RuAl (space group Pm3̄m), free-standing 1.84 nm diameter [100] nanowire, 60-atom Al₃₀Ru₃₀ repeat unit | RPBE on rescaled r²SCAN geometries (remark: this method missed its lab check on elements' work functions) | work function 4.20 eV